Simulation summary

Pd<sub>2</sub>Au<sub>4</sub>In<sub>5</sub>Sn<sub>3</sub> (P1) by r²SCAN (remark: doubtful: it includes the strain energy of another functional's geometry) → mixing energy relative to PdAu<sub>2</sub>Sn<sub>4</sub> and PdAu<sub>2</sub>In<sub>4</sub> in the C2/m structure -1.647 meV/atom
PdAu<sub>2</sub>In<sub>3</sub>Sn (P-1) by PBEsol (remark: doubtful: the cell and its end members may not have kept one structure) → mixing energy relative to PdAu<sub>2</sub>Sn<sub>4</sub> and PdAu<sub>2</sub>In<sub>4</sub> in the C2/m structure -0.309 meV/atom
Pd<sub>2</sub>Au<sub>4</sub>InSn<sub>7</sub> (P1) by r²SCAN (remark: doubtful: it includes the strain energy of another functional's geometry) → mixing energy relative to PdAu<sub>2</sub>Sn<sub>4</sub> and PdAu<sub>2</sub>In<sub>4</sub> in the C2/m structure 3.177 meV/atom